formula	symmetry	functional	result	experimental value
magnesium nitride (Mg3N2)	Pbcn	r²SCAN	density 2.88 g/cm³; decomposition energy ΔE_d (compound minus competing phases) 82 meV per atom; atomisation energy per atom 3.78 eV/atom	Mg3N2 (Ia-3): density = 2.71 g/cm³ (specific gravity), cohesive energy = 439.58 kcal/mol (0 K)
Cs2SnSiTe4	P21/c	r2SCAN+rVV10	density 4.81 g/cm³; decomposition energy ΔE_d (compound minus competing phases) -16 meV per atom; atomisation energy per atom 3.20 eV/atom	-
Ta(AsO3)(TeO3)	P21	r2SCAN+rVV10	density 6.10 g/cm³; decomposition energy ΔE_d (compound minus competing phases) 18 meV per atom; atomisation energy per atom 5.39 eV/atom	-
TlAg3In2S6	C222	r2SCAN+rVV10	density 5.36 g/cm³; decomposition energy ΔE_d (compound minus competing phases) 24 meV per atom	-
RuAsSe	Pc	r2SCAN+rVV10	density 8.04 g/cm³; atomisation energy per atom 4.68 eV/atom	RuAsSe (arsenopyrite type, P21/c): density = 8.11 g/cm³ (298 K, X-ray density)
GeRu3O8	Pmmm	SCAN	density 6.78 g/cm³	-
V2O5	P4/n	r²SCAN	density 3.41 g/cm³; decomposition energy ΔE_d (compound minus competing phases) -67 meV per atom; atomisation energy per atom 5.84 eV/atom	V2O5 (Pmmn): cohesive energy = 5.6292 eV per atom (0 K); V2O5 (orthorhombic, Pmmn): density = 3.36 g/cm³
YAg3In2	P-3m1	r²SCAN	density 8.37 g/cm³; decomposition energy ΔE_d (compound minus competing phases) 54 meV per atom; atomisation energy per atom 3.18 eV/atom; electronic DOS g(E_F) 0.46 per eV per atom	-
Ca4CoHf5Ti5TaO28	P1	r2SCAN+rVV10	density 6.57 g/cm³; decomposition energy ΔE_d (compound minus competing phases) 22 meV per atom; atomisation energy per atom 7.10 eV/atom	-
NiBe2	Fd-3m	r²SCAN	density 5.12 g/cm³; atomisation energy per atom 4.38 eV/atom; electronic DOS g(E_F) 0.606 per eV per atom	-
molybdenum ditelluride (MoTe2)	R-3m	r2SCAN+rVV10	density 7.48 g/cm³; decomposition energy ΔE_d (compound minus competing phases) 6 meV per atom; atomisation energy per atom 3.97 eV/atom	MoTe2 (P63/mmc): cohesive energy = 4.05 eV per atom (heats of formation); MoTe2 (hexagonal, P63/mmc): density = 7.7 g/cm³ (298 K)
Ca2AgNi2V2O8(AsO4)	I41/acd	r2SCAN+U	density 4.71 g/cm³; decomposition energy ΔE_d (compound minus competing phases) -8 meV per atom	-
Sr2ZrTi(BO3)4	P-1	r²SCAN	density 3.88 g/cm³; decomposition energy ΔE_d (compound minus competing phases) 14 meV per atom; atomisation energy per atom 6.75 eV/atom	-
Bi12WMo3Te2O36	P1	r²SCAN	density 8.63 g/cm³; decomposition energy ΔE_d (compound minus competing phases) 5 meV per atom; atomisation energy per atom 4.54 eV/atom	-
ScTaBe7	R-3m	r²SCAN	density 4.96 g/cm³; decomposition energy ΔE_d (compound minus competing phases) 15 meV per atom; atomisation energy per atom 4.50 eV/atom; electronic DOS g(E_F) 0.38 per eV per atom	-
Ag2CdGeSe4	I-4	r²SCAN	density 5.62 g/cm³; decomposition energy ΔE_d (compound minus competing phases) -1 meV per atom; atomisation energy per atom 2.98 eV/atom	-
CaMo2O4	Fd-3m	r2SCAN+U	density 5.15 g/cm³; decomposition energy ΔE_d (compound minus competing phases) 34 meV per atom	-
ScSbSe2S	I4/m	r2SCAN+rVV10	density 4.09 g/cm³; decomposition energy ΔE_d (compound minus competing phases) 65 meV per atom; atomisation energy per atom 4.23 eV/atom	-
SnPo	P213	r²SCAN	density 7.48 g/cm³; decomposition energy ΔE_d (compound minus competing phases) 43 meV per atom; atomisation energy per atom 2.81 eV/atom	-
Nb3InN	Cmcm	r²SCAN	density 8.45 g/cm³; decomposition energy ΔE_d (compound minus competing phases) 111 meV per atom; atomisation energy per atom 5.86 eV/atom; electronic DOS g(E_F) 0.63 per eV per atom	-
MgSnAs8	C2221	r2SCAN+rVV10	density 5.20 g/cm³; decomposition energy ΔE_d (compound minus competing phases) 61 meV per atom; atomisation energy per atom 3.09 eV/atom; electronic DOS g(E_F) 0.00 per eV per atom	-
NaLiCl2	P3m1	r²SCAN	density 1.91 g/cm³; decomposition energy ΔE_d (compound minus competing phases) 51 meV per atom; atomisation energy per atom 3.35 eV/atom	-
In2WN4	I-42d	r2SCAN+rVV10	density 7.37 g/cm³; decomposition energy ΔE_d (compound minus competing phases) 97 meV per atom; atomisation energy per atom 4.91 eV/atom	-
Sr2Te5Br2	Cmcm	rev-vdW-DF2	density 5.64 g/cm³; decomposition energy ΔE_d (compound minus competing phases) 51 meV per atom; electronic DOS g(E_F) 0.26 per eV per atom	-
Cu14Zn9Si3	R3m	r²SCAN	density 8.07 g/cm³; decomposition energy ΔE_d (compound minus competing phases) 36 meV per atom; atomisation energy per atom 3.21 eV/atom; electronic DOS g(E_F) 0.14 per eV per atom	-
Mg2Ta2V2O9	P-3c1	r²SCAN	density 6.71 g/cm³; decomposition energy ΔE_d (compound minus competing phases) 14 meV per atom; atomisation energy per atom 6.49 eV/atom	-
ThRuAsO	P4/nmm	r²SCAN	density 10.40 g/cm³; decomposition energy ΔE_d (compound minus competing phases) 1 meV per atom; atomisation energy per atom 6.57 eV/atom; electronic DOS g(E_F) 0.58 per eV per atom	-
CdIn6As4Se4	F-43m	r2SCAN+rVV10	density 5.39 g/cm³; atomisation energy per atom 3.17 eV/atom	-
Cu(BF4)F	P-1	r2SCAN+U+rVV10	density 3.48 g/cm³; decomposition energy ΔE_d (compound minus competing phases) -39 meV per atom	-
Cs3NiO2(O2)	P-1	r2SCAN+U	density 4.51 g/cm³; decomposition energy ΔE_d (compound minus competing phases) 22 meV per atom	-
Cs3NbTe4	Pnma	r2SCAN+rVV10	density 4.54 g/cm³; decomposition energy ΔE_d (compound minus competing phases) -69 meV per atom; atomisation energy per atom 3.45 eV/atom	-
zirconium monophosphide (ZrP)	Fm-3m	r²SCAN	density 5.48 g/cm³; decomposition energy ΔE_d (compound minus competing phases) 44 meV per atom; atomisation energy per atom 6.05 eV/atom; electronic DOS g(E_F) 0.45 per eV per atom	density = 5.43 g/cm³ (α, X-ray)